* LiCeZr$_{2}$N$_{4}$ (#63): DFT-r2SCAN density of states at the Fermi energy 0.40 per eV per atom
* KIn$_{2}$F$_{8}$ (#12): DFT-HSE06 calculated minimum direct band gap 3.27 eV